Computed values

At the PBE+D3(BJ) level, BiSbSe<sub>3</sub> (space group C2/m) shows a first-shell ⟨d⟩ at the Se site of 2.893 Å.

According to PBE, Li<sub>4</sub>GeSiSe<sub>6</sub> (space group Cm) has a first-shell ⟨d⟩ at the Se site of 2.488 Å.